Calculated properties

formula  case  functional  remark  result
bare TiN(100) slab  reaction [C4H7O]* + Mo(PhEt)2 → [C4H7O]Mo(PhEt)* + PhEt (Mo(PhEt)2 = bis(ethylbenzene)molybdenum) at a full inhibitor layer of butanal (bound by butanal → C4H7O* + ½ H2; 5.6 per nm²), 1.78 nm² supercell  rev-vdW-DF2//r2SCAN+rVV10  not checked against measurements; a higher saddle may lie on the way; from a constrained structure, not a true saddle; its electronic state is in doubt  activation barrier (from the adsorbed state) 4.93 eV
NH2/NH-terminated amorphous Si3N4 (4.3 NH2/nm², 4.3 NH/nm²)  reaction Hf(NEtMe)4 → HfC12H32N4* (in which the surface's N-Si bond parts; Hf(NEtMe)4 = tetrakis(ethylmethylamido)hafnium), 2.33 nm² supercell  ωB97M-V//r2SCAN+rVV10  r2SCAN+rVV10 missed its lab check on barriers; its edge-sharing tetrahedra may be unusually reactive; one patch of a glass that a learned potential made; other bonds change too; the slab has a lower form  activation barrier (from the adsorbed state) 1.41 eV; transition-state energy (relative to the separated reactants) 0.03 eV
(0001) surface of fluorinated α-Al2O3, 15.3 F atoms/nm²  ligand transfer F* + Ga(CH3)3 → CH3* + GaF(CH3)2, which hands CH3 to a top Al atom (originally bonded to 3 O and 3 F), 1.37 nm² surface cell  RPBE//r2SCAN+rVV10  r2SCAN+rVV10 missed its lab check on barriers  activation barrier (from the adsorbed state) 1.91 eV; transition-state energy (relative to the separated reactants) 2.16 eV
Si(100)-(2×1):F with one F on each dimer atom  etch step (*Ge)2(*SiF)SiF → the surface without it + SiF2(g) (SiF2 leaving, with its neighbour's F; Ge in place of two of the site's Si neighbours), 1.18 nm² surface cell  rev-vdW-DF2//r2SCAN+rVV10  r2SCAN+rVV10 missed its lab check on barriers; for the first to leave a perfect terrace; the products lie above the transition state; the saddle covers only part of the step  activation barrier 3.49 eV; overall barrier (largest rise from any state to a later one, desorption included) 3.70 eV
amorphous SiO2 with an OH coverage of 4.1 nm⁻²  etch step (*O)SiF3 + HF(g) → *OH + SiF4(g) (HF breaking the last Si-O back bond, with a neighbouring group of the surface as the proton's relay; once the site has reacted with 1 HF), one Si at the site coordinated before the step to F at 1.56, 1.57 and 1.57 Å and O at 1.59 Å, 1.45 nm² simulation cell  ωB97M-V//r2SCAN+rVV10 with a CCSD(T) cluster correction  r2SCAN+rVV10 missed its lab check on barriers; a higher saddle may lie on the way; a lower path may exist; one patch of a glass that a learned potential made; one site of one small amorphous model; the saddle covers only a later part of the step; the surface is metastable, as it has a lower form  activation barrier (from the adsorbed state) 2.61 eV; transition-state energy (relative to the separated reactants) 1.94 eV
Si0.5Ge0.5(100)-(2×1) surface, each dimer atom capped by one H  etch step (*Ge)Ge(OH)3 + H2O(g) + H2O(g) → *GeH + Ge(OH)4(g) + H2O(g) (H2O breaking the last Ge-Ge back bond, with a second H2O as the proton's relay; once the site has reacted with 2 H2O), 1.22 nm² surface cell  ωB97M-V//r2SCAN+rVV10 with a CCSD(T) cluster correction  r2SCAN+rVV10 missed its lab check on barriers; a higher saddle may lie on the way; a lower path may exist; one random arrangement of the alloy  activation barrier (from the adsorbed state) 2.04 eV; transition-state energy (relative to the separated reactants) 1.13 eV; reverse barrier (from the adsorbed products) 1.81 eV
GaN(0001), with three Cl for every four top Ga atoms  etch step *GaCl + *N + HF(g) + HF(g) → *GaCl-F + *N-H + HF(g) (HF splitting its H-F bond over GaCl and N, with a second HF as the proton's relay), at a site where one N atom starts bonded to Ga at 1.93, Ga at 1.94, Ga at 1.95, Ga at 1.98 Å, 1.05 nm² cell  ωB97M-V//r2SCAN+rVV10  not checked against measurements; a higher saddle may lie on the way; other bonds change too; the polar slab has an unscreened field; the saddle covers only a later part of the step  activation barrier (from the adsorbed state) 1.89 eV; transition-state energy (relative to the separated reactants) 0.92 eV; overall barrier (largest rise from any state to a later one, desorption included) 1.89 eV
Mo(110) with its terrace covered by 0.9 I per nm²  etch step *MoI2 + *I → MoI3(g) (the Mo is an adatom, and takes I from the terrace), 1.12 nm² surface cell  rev-vdW-DF2//r2SCAN+rVV10  not checked against measurements  activation barrier 0.32 eV; reverse barrier (from the adsorbed products) 0.01 eV
aminated m-HfO2(001) (3.8 μ-NH2 and 3.8 μ-OH per nm²)  reaction N-H* + SiMe3(NMe2) → N-SiMe3* + HNMe2 (SiMe3(NMe2) = (dimethylamino)trimethylsilane), 1.06 nm² supercell  optB88-vdW//r2SCAN+rVV10  r2SCAN+rVV10 missed its lab check on barriers; a lower path may exist; the slab has a lower form  activation barrier (from the adsorbed state) 1.51 eV; transition-state energy (relative to the separated reactants) 0.69 eV
H-covered Si(001)-(2×1) whose reaction site has one C atom directly underneath  reaction Ge2H6(g) + H* → GeH3* + GeH4(g) (exchange with a surface group; the molecule's Ge atom gives one of its own H atoms to the leaving group, and takes the surface's) at a surface Si atom, 2.36 nm² surface cell  ωB97M-V//r2SCAN+rVV10  not checked against measurements  activation barrier (from the adsorbed state) 1.76 eV; transition-state energy (relative to the separated reactants) 1.29 eV; reverse barrier (from the adsorbed products) 1.64 eV; overall barrier (largest rise from any state to a later one, desorption included) 1.76 eV
clean Cu(111) surface  reaction MeSO3H → CH3O3S* + H* (by C-H scission; MeSO3H = methanesulfonic acid), 0.88 nm² supercell  RPBE//r2SCAN+rVV10  r2SCAN+rVV10 missed its lab check on barriers  activation barrier (from the adsorbed state) 1.85 eV; transition-state energy (relative to the separated reactants) 2.08 eV
H-free amorphous silicon oxycarbide with 9 at.% C (Si42C10O64 model)  reaction Si-O + HF → Si-F + H-O of one molecule with one Si-O bond, for the bond with the lowest-energy transition state found  r2SCAN on r2SCAN+rVV10 geometries  barely checked against measurements; the glass is a bond-switching model; probably about 0.2 eV too low, to judge by coupled cluster on molecules  activation barrier (from the molecule's lowest state beside the bond) 0.39 eV